Computed values

compound & space group & functional & exciton radius in the hydrogenic Wannier-Mott model [Å] & exciton binding energy E$_{b}$ (Wannier–Mott model) [eV] \\
\hline
tetragonal AgCuI$_{2}$ & #122 & the Wannier-Mott model (on r2SCAN's masses and permittivity) & 20.8 & 0.065 \\
monoclinic Ga$_{2}$Se$_{5}$ & #4 & the Wannier-Mott model (on r2SCAN's masses and permittivity) & 10.5 & 0.101 \\
monoclinic LiSbSe$_{2}$ & #15 & the Wannier-Mott model (on r2SCAN's masses and permittivity) & 64.5 & 0.008 \\
Cd2ZnS3 & Cmc21 & the Wannier-Mott model (on r2SCAN's masses and permittivity) & 23.4 & 0.057 \\
orthorhombic mercury(II) bromide & #36 & the Wannier-Mott model (on r2SCAN's masses and permittivity) & 5.6 & 0.315 \\
chalcopyrite silver aluminum disulfide & - & the Wannier-Mott model (on r2SCAN's masses and permittivity) & 14.5 & 0.093 \\
rhombohedral Li$_{3}$BaCd$_{2}$P$_{3}$ & #160 & the Wannier-Mott model (on r2SCAN's masses and permittivity) & 39.2 & 0.020 \\
rhombohedral Na$_{4}$HgP$_{2}$ & #166 & the Wannier-Mott model (on r2SCAN's masses and permittivity) & 12.3 & 0.114 \\
orthorhombic NaLi$_{2}$Cu$_{3}$Te$_{3}$ & #44 & the Wannier-Mott model (on r2SCAN's masses and permittivity) & 62.8 & 0.012 \\
chalcopyrite copper indium disulfide & - & the Wannier-Mott model (on r2SCAN's masses and permittivity) & 85.5 & 0.009 \\
chalcopyrite lithium gallium ditelluride & - & the Wannier-Mott model (on r2SCAN's masses and permittivity) & 20.9 & 0.052 \\
Tl4OCl2 & I-42m & the Wannier-Mott model (on r2SCAN's masses and permittivity) & 9.4 & 0.152 \\
tetragonal barium trisulfide & #113 & the Wannier-Mott model (on r2SCAN's masses and permittivity) & 7.5 & 0.171 \\
spinel cadmium indium oxide & #227 & the Wannier-Mott model (on r2SCAN's masses and permittivity) & 12.9 & 0.127 \\
spinel cadmium indium selenide & #227 & the Wannier-Mott model (on r2SCAN's masses and permittivity) & 67.0 & 0.013 \\
tetragonal Li$_{2}$HgSnSe$_{4}$ & #121 & the Wannier-Mott model (on r2SCAN's masses and permittivity) & 28.7 & 0.040 \\